Simulation summary

Compound, Space group, System, Method, Remark, Result
trigonal scandium indium nitride (Sc₅InN₆), P3̄m1, "neutral vacant Sc site (site 3 of 3), 48-atom supercell, referenced to the pure elements", BLYP, doubtful: it includes the strain energy of another functional's geometry, defect formation energy 8.88 eV
TiVO4, Cmmm, "(100) surface, 13.0 Å film", PBE, doubtful, workfunction 5.66 eV
tetragonal Hf2 O8 Si1 Sn1, I4̄m2, "neutral Sn antisite on the Hf site (8-fold site), 24-atom host supercell", PBE0@PBE, -, calculated widest band gap in the vicinity of the Fermi level 4.830 eV; calculated E_LUMO − E_HOMO 4.830 eV
orthorhombic hafnium vanadium carbide (Hf₂VC₃), Immm, -, PBE, doubtful: it includes the strain energy of another functional's geometry, excess enthalpy over a mechanical mixture of Fm3̄m HfC and Fm3̄m VC 113.3 meV per atom
(112̄0) rhombohedral As2 Ga4 In1 P3 surface, R3m, 8.0 Å slab, PBE, -, surface energy 0.54 J/m^2
(111) L12 NbZn₃ surface, -, 9.1 Å slab, PET-OMat-S (machine-learned potential), -, surface energy 1.70 J/m^2
(100) orthorhombic Ga2 N1 P1 surface, Pmn2₁, 3.5 Å slab, PBE, -, ionization energy 5.44 eV
(111) cubic Ag₂O surface, -, 5.4 Å slab, HSE06, -, ionization energy 5.96 eV
rhombohedral Li2 O6 Te1 Zr1, R3, "Ni at the Li position (site 2 of 2), site fraction 1/8", PBE, "doubtful: the moment doesn't fit the electron count, so bands are partly filled on this k-mesh", net spin magnetization integrated over the cell 2.107 μB; maximum atom-resolved spin moment 1.531 μB
(110) tetragonal Hf1 O4 Si1 surface, I4₁/amd, 7.0 Å slab, LDA, -, calculated direct band gap 4.286 eV
Ba2SnTiO6, Fm-3m, "Fe substituting for Ti, 1 in 4", PBEsol, -, unit-cell parameter a 8.106 Å; mean distance between the dopant and its 6 nearest neighbours 1.960 Å; ΔV/V (per-atom volumes) -0.373 %
monoclinic Lu2 O3 S3 Y2, C2, -, PBE, -, atomic volume 20.3 Å^3/atom